| Compound | Space group | Case | Theory | Remark | Result |
|---|---|---|---|---|---|
| omeiite (OsAs₂) | - | under biaxial strain of +0.5% in the (010) plane | PBE | - | hole mass (harmonic mean over directions) 1.089 m_e; energy relative to the unstrained cell 0.927 meV/atom; mean in-plane stress, positive in tension 1.834 GPa |
| HfZrO₄ (HZO) | #88 | +0.8% axial strain in the [001] direction | PBE | doubtful | hole mass (harmonic mean over directions) 1.302 m_e |
| M'-yttrium tantalate | #13 | under 5 GPa pressure | PBE | - | hole mass (harmonic mean over directions) 1.899 m_e |
| WMoO₆ | #6 | under biaxial strain of -1% in the (001) plane | rev-vdW-DF2 | doubtful | hole mass (harmonic mean over directions) 1.737 m_e |
| InAlN2 | Cm | - | revTPSS | - | hole mass (harmonic mean over directions) 0.401 m_e |
| InGaTe₂ | - | atomically thin sheet | PBE+SOC | doubtful | hole mass (harmonic mean over directions) 0.188 m_e |
| Cs₂PbO₃ | #36 | - | PBEsol | doubtful | hole mass (harmonic mean over directions) 2.878 m_e |
| ScInGaN₃ | #12 | - | PBE | - | hole mass (harmonic mean over directions) 0.467 m_e |